Simulation summary

We ran LDA on the (001) surface of TaW2Mo8 (C2/m, No. 12) (17.8 Å thick) and found that its density of states within about 0.2 eV of the Fermi level is 0.653 states/eV per atom.
When IrSnS4 (C2/m, No. 12) is calculated with HSE06+D3(BJ), the density of states within about 0.2 eV of the Fermi level is 0.572 states/eV per atom.
We ran r2SCAN on the (100) surface of V2Ni3 (Cmcm) (12.6 Å film) and found that its density of states within about 0.2 eV of the Fermi level is 0.783 states/eV per atom, its spin polarisation near the Fermi level is 8.00 % and its largest spin moment on one atom is 1.107 μB.
We ran PBEsol on a film, in (111) orientation, of EuPd3 (thickness of about 7 Å, with substitution of the outermost Eu by La) and found that its density of states within about 0.2 eV of the Fermi level is 1.176 states/eV per atom, its spin polarisation near the Fermi level is 62.57 % and its largest spin moment on one atom is 6.429 μB.
We ran LDA on the (11-20) surface of Hf6CN2 (P-31m) (11.1 Å film) and found that its density of states within about 0.2 eV of the Fermi level is 0.949 states/eV per atom.
We ran PBEsol on HfTe (P-6m2, No. 187) and found that its density of states within about 0.2 eV of the Fermi level is 0.124 states/eV per atom.
When the (100) surface of HfNi2Si2 (P4/nmm, No. 129) (5.5 Å thick) is calculated with vdW-DF2, the density of states within about 0.2 eV of the Fermi level is 0.649 states/eV per atom.
When the (110) surface of Ru3Pt5 (P4/mmm, No. 123) (5.8 Å thick) is calculated with PBEsol, the density of states within about 0.2 eV of the Fermi level is 1.290 states/eV per atom.
We ran HISS on the (110) surface of ScRuNiZn (F-43m, No. 216) (8.6 Å thick) and found that its density of states within about 0.2 eV of the Fermi level is 0.341 states/eV per atom.
We ran r2SCAN+SOC on the (101) surface of La4YSn3 (I4/mcm, No. 140) (11.1 Å thick) and found that its density of states within about 0.2 eV of the Fermi level is 1.005 states/eV per atom.
We ran PBEsol on the (110) surface of AuBi (Fm-3m) (10.3 Å film) and found that its density of states within about 0.2 eV of the Fermi level is 0.622 states/eV per atom.
When the (11-20) surface of Pt2AuCu (P63/mmc) (4.1 Å film) is calculated with HSE06 (remark: doubtful), the density of states within about 0.2 eV of the Fermi level is 0.583 states/eV per atom.
We ran TM on samarium oxysulfide (Sm2O2S) (P-3m1, No. 164) and found that its density of states within about 0.2 eV of the Fermi level is 1.101 states/eV per atom, its spin polarisation near the Fermi level is 100 % and its largest spin moment on one atom is 4.938 μB.
When the (10-10) surface of LaIr2PdAl4 (R-3m, No. 166) (4.9 Å thick) is calculated with r2SCAN (remark: doubtful), the density of states within about 0.2 eV of the Fermi level is 0.460 states/eV per atom.
We ran r2SCAN on GaAl5 (P-3m1, No. 164) and found that its density of states within about 0.2 eV of the Fermi level is 0.369 states/eV per atom.
When the (11-20) surface of LaNi2Ga (R-3m, No. 166) (12.4 Å thick) is calculated with r2SCAN+rVV10, the density of states within about 0.2 eV of the Fermi level is 0.644 states/eV per atom.
When the (0001) surface of PdCu3Ga3 (P63/m, No. 176) (10.4 Å thick) is calculated with LDA (VWN), the density of states within about 0.2 eV of the Fermi level is 0.399 states/eV per atom.
When a free-standing 2D crystal of Ta2Mo3S5Se5 (Cm, No. 8) (number of layers: 2) is calculated with r2SCAN+D3(BJ), the density of states within about 0.2 eV of the Fermi level is 0.391 states/eV per atom.
We ran BEEF-vdW on the (110) surface of Ru2NiGeSi2 (P4/mmm) (6.3 Å film) and found that its density of states within about 0.2 eV of the Fermi level is 0.494 states/eV per atom.
When Y4CuZn2Ga (R-3m, No. 166) is calculated with r2SCAN+SOC, the density of states within about 0.2 eV of the Fermi level is 0.773 states/eV per atom.
When trinickel boride (Ni3B) (Cmcm, No. 63) is calculated with LDA, the density of states within about 0.2 eV of the Fermi level is 0.666 states/eV per atom.
When a film, in (110) orientation, of La5ScZn4 (around 8 Å in thickness) is calculated with PBEsol, the density of states within about 0.2 eV of the Fermi level is 1.157 states/eV per atom.
We ran PBEsol on the (0001) surface of Ni2Sn3 (P63/mmc, No. 194) (18.5 Å thick) and found that its density of states within about 0.2 eV of the Fermi level is 0.456 states/eV per atom.
We ran r2SCAN on the (10-10) surface of BaCuO2 (P3121) (16.3 Å film) and found that its density of states within about 0.2 eV of the Fermi level is 0.467 states/eV per atom.
When Y2ZrN3 (P-3m1, No. 164) is calculated with LDA, the density of states within about 0.2 eV of the Fermi level is 0.194 states/eV per atom.
We ran optB88-vdW on a free-standing 2D crystal of NbSnSe4 (C2/m, No. 12) (layer number N = 1) and found that its density of states within about 0.2 eV of the Fermi level is 0.528 states/eV per atom.
We ran HSEsol on the (001) surface of MgPd2As (Pnma, No. 62) (11.2 Å thick) and found that its density of states within about 0.2 eV of the Fermi level is 0.366 states/eV per atom.
When Li2UN2 (P-3m1, No. 164) is calculated with PBEsol, the density of states within about 0.2 eV of the Fermi level is 0.756 states/eV per atom, the spin polarisation near the Fermi level is 44.27 % and the largest spin moment on one atom is 1.257 μB.
When the (100) surface of cobalt monogermanide (CoGe) (Pnma, No. 62) (5.4 Å thick) is calculated with BEEF-vdW, the density of states within about 0.2 eV of the Fermi level is 0.947 states/eV per atom, the spin polarisation near the Fermi level is -41.08 % and the largest spin moment on one atom is 1.244 μB.
We ran TASK on the (111) surface of L12 ZrPt3 (Pm-3m, No. 221) (4.6 Å thick) and found that its density of states within about 0.2 eV of the Fermi level is 0.809 states/eV per atom.
We ran BEEF-vdW on the (10-11) surface of Co4Pd (P-3m1, No. 164) (8.8 Å thick) and found that its density of states within about 0.2 eV of the Fermi level is 1.032 states/eV per atom, its spin polarisation near the Fermi level is -73.17 % and its largest spin moment on one atom is 1.889 μB.
When Ir2Rh (P4/mmm, No. 123) is calculated with SG4, the density of states within about 0.2 eV of the Fermi level is 1.064 states/eV per atom.